{"compound": "reaction [Au(HSO4)(H2O)3]²⁺ ⇌ [Au(HSO4)(OH)(H2O)2]⁺ + H⁺ in aqueous solution", "system": "ligand, in any protonation state: sulfate", "method": "ωB97M-V/C-PCM//B3LYP-D4 with no outer waters and a literature proton hydration energy", "remark": "the same calculation in ωB97M-V/SMD missed its lab check", "pK_a at 25 °C": -25.2}
{"compound": "the reaction CH2C(O)CHC(CH)O* → CH2CCHC(CH)O* + O* on Al/Ru-terminated RuAl(110)", "method": "RPBE//rev-vdW-DF2", "barrier height from the adsorbed reactant to the transition state [eV]": 0.94}
{"compound": "gaseous TiClI", "system": "name: chloroiodotitanium", "method": "binary-encounter-Bethe (BEB) theory on G0W0 levels//ωB97X-D3(BJ)", "remark": "not checked against measurements", "k_ion (Maxwellian electrons, k_BT = 2 eV) [m³/s]": 6.1e-16, "k_ion (Maxwellian electrons, k_BT = 3 eV) [m³/s]": 4.5e-15, "k_ion (Maxwellian electrons, k_BT = 5 eV) [m³/s]": 2.6e-14, "k_ion (Maxwellian electrons, k_BT = 10 eV) [m³/s]": 1.1e-13}
{"compound": "InAlP2 (P-4m2) with Si on 12.5% of the Al sites (1.4×10²¹ cm⁻³)", "system": "ordered alloy, periodic array of neutral dopants, at the undoped r2SCAN lattice, no spin-orbit coupling", "method": "HSE06 on r2SCAN geometries", "remark": "this method missed its lab check; the Fermi level is uncertain; the sampled k-points may miss some valleys", "Fermi energy measured from the top of the valence band [eV]": 2.557}
{"compound": "Zn on Si's site near the interface of amorphous SiO2 on amorphous InGaZnO4 (model 2)", "system": "1.9 Å into the amorphous SiO2 from interface 2, at a site bonded to 4 O, Fermi level at the VBM of amorphous InGaZnO4, against hcp Zn and Si", "method": "DFT-r2SCAN", "remark": "one site in one model; includes a wider rearrangement of the stack; not converged with the cell's size; not checked against measurements", "formation energy, charge state -2 [eV]": 9.01}
{"compound": "substitutional Hf on one Sc site 4.8 Å below the Sc-terminated ScSi(010) surface", "system": "axes c < a < b", "method": "r2SCAN+rVV10 on rescaled rev-vdW-DF2 geometries", "remark": "the same calculation in rev-vdW-DF2 missed its lab check on pure metals; run without spin, though it may be magnetic", "substitution energy of Hf for Sc relative to bulk Hf and bulk Sc [eV]": 0.16}
{"compound": "amorphous gallium-zinc oxide (2:1 Ga:Zn)", "system": "O atom (bonded to 2 Ga and 1 Zn; 3.90 Å from the defect) at an O vacancy (charge 0; the missing O was bonded to 2 Ga and 1 Zn; nearest metals Ga at 1.5 Å, Ga at 1.6 Å, Zn at 2.4 Å, Zn at 3.1 Å and Ga at 3.2 Å)", "method": "HSE06 on r2SCAN geometries", "remark": "such values missed their lab check; a learned potential made the glass", "nuclear quadrupole coupling constant C_Q of ¹⁷O [MHz]": 5.87}
{"compound": "α-cristobalite SiO2(101) with 4.9 Q³ silanols/nm²", "system": "C atom (bonded to H, 2 C and La; one of 12 alike) of intact adsorbed La(iPrCp)3, coverage 0.61 per nm²", "method": "r2SCAN ΔSCF on r2SCAN+rVV10 geometries", "remark": "not checked against measurements", "initial-state part of the C 1s shift (relative to C bonded to H, 2 C and La in gaseous La(iPrCp)3, a mean over 12 such atoms) [eV]": 0.17}